| formula | space group | case | theory | remark | result |
|---|---|---|---|---|---|
| HfNbPtS6 | P3m1 | - | LDA | - | average volume per atom 19 Å3/atom |
| hcp silver | P6_3/mmc | +4.5% shear, axes [0001] and [11-20] | HSE12s | without LO-TO splitting | ω_max(Γ) 160 1/cm |